DFT results

wurtzite AlN (space group P63mc), Ca on Al's site next to Ca on Al's site, charge 0, spin 1, about C1 symmetry, nucleus: N with 2 Al at 1.84 to 1.85 Å and 2 Ca at 2.21 to 2.27 Å, with the most spin / r²SCAN on HSE06 geometries (remark: in a test radical the isotropic part was over 25% off the all-electron value) / isotropic ¹⁴N hfcc: 19.5 MHz / dipolar hyperfine coupling T of ¹⁴N (A∥ = A_iso + 2T): 17.3 MHz